First-principles data

Task: estimate the DFT-r2SCAN result for Ba3Pd2Bi2S (R-3m).
Answer: ωp,mid/ωp,min 14.0

Q: What does DFT-r2SCAN give for CsY₃Zn₄Te₂ (R-3m)?
A: The ωp,mid/ωp,min is 8.0.

Task: estimate the DFT-r2SCAN result for NaLa2Zn5Br2 (R-3m).
Answer: ωp,mid/ωp,min 9.6

Task: estimate the DFT-r2SCAN result for LaNiAsO (P4/nmm).
Answer: ωp,mid/ωp,min 12.9